Computed values

1. glassy InGaZnO4, O atom (bonded to 3 In and 1 Zn; 3.37 Å from the defect) at an O vacancy (charge +2; the missing O was bonded to 3 In and 1 Ga; nearest metals Ga at 2.1 Å, In at 2.3 Å, In at 2.4 Å, In at 2.5 Å and Zn at 3.1 Å): LAK on r²SCAN geometries (remark: such values missed their lab check; a learned potential made the glass; includes a lasting rearrangement of the glass) C_Q (e²qQ/h) of ¹⁷O -3.35 MHz